Compound  Space group  Case  Method  Remark  Result
Li<sub>4</sub>BaP<sub>2</sub>  R-3m  -  HSEsol  -  calculated energy band gap 1.28 eV
Mg6Te5Se  C2/m  -1.2% uniaxial strain along [010]  DFT-r2SCAN  doubtful  effective mass of electrons 0.24 m_0